## orthorhombic Pd₃TiSc₂ in Cmmm, no. 65
r²SCAN results
remark: elastically unstable
elastic constant (C44): -10.1 GPa
elastic constant (C55): 47.6 GPa
elastic constant (C66): 40.8 GPa

## hexagonal Al₃Ag₂Ca in P6/mmm, no. 191
r²SCAN results
absorption of a small sphere in water (400 to 700 nm): 15 μm²/μm³
absorption of a small sphere in water (700 to 1350 nm): 4.9 μm²/μm³

## rhombohedral CsBiSe₂O₈ in R-3, no. 148
r2SCAN shifted to the HSE06 gap + SOC results
onset of direct absorption at 1 per μm: 4.43 eV
computed onset above band gap: 0.05 eV
onset of direct absorption at 10 per μm: 4.55 eV
direct absorption at 589 nm: 0.00 per μm
efficiency of an ideal solar cell 0.5 μm thick by direct absorption: 0.0 %

## LiPu4F10 in P-1
r2SCAN+U results
resistivity times mean free path along worst axis: 132 ×10⁻¹⁶ Ω m²
spin polarisation of current: 100 %

## orthorhombic NiTa₂B₃ in Fmmm, no. 69
r²SCAN results
nearest neighbours (B–B): 1.78 Å
nearest neighbours (Ni–B): 1.97 Å
nearest neighbours (Ta–B): 2.40 Å
nearest neighbours (Ta–Ni): 2.51 Å

## hexagonal NH₄MnBr₃ in P6₃, no. 173
HSE results
computed least direct gap: 4.70 eV

## PdRh2Se4 in Fd-3m
r²SCAN results
remark: metallic, and in good metals electrons carry most of the heat
bulk over shear modulus: 4.58
longitudinal sound speed: 4.33 km/s
transverse sound speed: 1.78 km/s
mean sound speed: 2.01 km/s
Debye temperature: 221 K
minimum lattice thermal conductivity: 0.59 W/(m K)

## monoclinic GaAg₃Se₃ in P2₁/c, no. 14
r²SCAN results
volume: 23.2 Å³ per atom

## monoclinic MgCuGe₂O₆ in C2/c, no. 15
r2SCAN+U results
field gradient Vzz (Cu): 20.5 ×10²¹ V/m²
field gradient's asymmetry (Cu): 0.02
quadrupole coupling size (Cu): 109 MHz
highest NQR line (Cu): 54.5 MHz
field gradient Vzz (Mg): -0.87 ×10²¹ V/m²
field gradient's asymmetry (Mg): 0.65

## trigonal CuNi in P-3m1, no. 164
r²SCAN results
elastic constant (C11): 292 GPa
elastic constant (C12): 163 GPa
elastic constant (C13): 110 GPa
elastic constant (C33): 328 GPa
elastic constant (C44): 55.7 GPa
elastic constant (C14): -4.4 GPa

## monoclinic ScErO₂Se in P2₁/m, no. 11
r²SCAN results
field gradient Vzz (Sc): 4.05 ×10²¹ V/m²
field gradient's asymmetry (Sc): 0.57
quadrupole coupling size (Sc): 21.5 MHz
highest NQR line (Sc): 4.46 MHz
field gradient Vzz (Se): 4.22 ×10²¹ V/m²
field gradient's asymmetry (Se): 0.67

## tetragonal NbZr in P4/nmm, no. 129
r²SCAN results
interband ε2 (3 eV): 16
interband ε2 (5 eV): 13